Computed values

Fe6Co6NiPt (Amm2) was studied in PBEsol (remark: doubtful: the cell and its end members may not have kept one structure), where its Fe3Co3Ni–Fe3Co3Pt mixing energy (I4mm endmembers as reference) equals -5.463 meV per atom.